PdTe (palladium monotelluride) in R3m, rhombohedral, (11-20) facet, 22.1 Å film; HSE; density of states within about 0.2 eV of the Fermi level 0.293 states/eV per atom
Cs2TaBr6(110) surface in Fm-3m, cubic, 11.3 Å film; r²SCAN; surface energy 0.12 J/m²
MgAl4O7 in C2/c, monoclinic, Ga incorporated on the Al sublattice (site 2 of 2), 1 in 16; HSE12; calculated widest gap near the Fermi level 6.542 eV; calculated gap between filled and empty levels 6.542 eV
RhNi3(111) surface in Pm-3m, cubic, 8.2 Å film; PET-OMat-S (machine-learned potential); surface energy 1.88 J/m²